Computed values

compound & space group & functional & refractive index at 589 nm with excitons \\
\hline
Mg3ZnO4 & Pm-3m & HSE06+BSE & 1.903 \\